Computed values

## bilayer InOBr
r2SCAN+rVV10 results
interfacial work of separation: 0.221 J/m²
interlayer sliding stiffness: 14.8 GPa/nm
interlayer gap measured between outermost atom centers: 2.781 Å

## Pd(111) coating on TiO2-terminated SrTiO₃(001) (cubic perovskite type)
r2SCAN+rVV10 with HSE06 band edges results
electron injection barrier: 0.86 eV

## a-Y₀.₆B₀.₄O₀.₉₁N₀.₃₉ gate dielectric on GaN
r2SCAN with hybrid band edges results
remark: a learned potential made the glass
VBO (hole barrier): -0.006 eV

## hexagonal MoP(101̄0) contact on hexagonal Ba₄Ta₂O₉(101̄0)
r2SCAN+rVV10 with HSE06 band edges results
remark: this method failed a lab check: a barrier's change between two metals on one substrate
electron injection barrier: 4.76 eV
hole injection barrier: 0.84 eV

## Pnma Ni2Si(001) on R-3 BaSnF6(01-12)
r2SCAN+rVV10 results
remark: this method failed a lab check: work of separation
separation work: 0.59 J/m²

## tetragonal AlGaAs₂(001) [zincblende (100)]/tetragonal MgF₂(100) heterojunction
r2SCAN+rVV10 with HSE06 band edges results
valence band offset (AlGaAs₂ relative to MgF₂): 6.58 eV
conduction band offset (AlGaAs₂ relative to MgF₂): -1.30 eV

## rhombohedral Bi₄Se₃(0001) with a TaN(101̄1) (P6̄m2) overlayer
r2SCAN+rVV10 results
separation work: 2.91 J/m²
smallest cross-interface atomic separation: 2.57 Å
ΔΦ (TaN relative to Bi₄Se₃): -0.28 eV

## interface of LaScO₃ with SrZr₀.₅Hf₀.₅O₃, (001) orientation, at the in-plane lattice constant of SrZrO₃
a dielectric-dependent hybrid + spin-orbit coupling results
valence band offset (LaScO₃ relative to SrZr₀.₅Hf₀.₅O₃): 0.542 eV
theoretical bandgap of LaScO₃: 6.090 eV
theoretical bandgap of SrZr₀.₅Hf₀.₅O₃: 6.172 eV

## TiSi(001)/Si(111) junction with Y replacing Ti at the interface, 1.95×10¹⁴ cm⁻²
HSE06 hybrid DFT results
remark: the contact is strongly strained; an idealized interface; the same calculation in r2SCAN failed its lab check
energy with respect to the main interfacial site when replacing titanium in the first atomic layer of TiSi: 0.00 eV
energy change on moving the impurity from the main interface site to the Ti site in the bulk of TiSi: 0.75 eV

## RhGe/GaAs(100) interface
r2SCAN meta-GGA results
interfacial energy σ: 1.07 J/m²

## interface of β-Al₀.₅In₀.₂₅Ga₁.₂₅O₃ with β-Al₀.₇₅Ga₁.₂₅O₃, (010) orientation, at the in-plane lattice constant of β-Al₀.₅In₀.₂₅Ga₁.₂₅O₃
a dielectric-dependent hybrid + spin-orbit coupling results
remark: this method failed a lab check: barrier for holes
valence band offset (β-Al₀.₅In₀.₂₅Ga₁.₂₅O₃ relative to β-Al₀.₇₅Ga₁.₂₅O₃): 0.071 eV

## InAs-on-GaSb(001) heterointerface
r2SCAN meta-GGA results
valence band offset (InAs relative to GaSb): -0.40 eV
conduction band offset (InAs relative to GaSb): -0.77 eV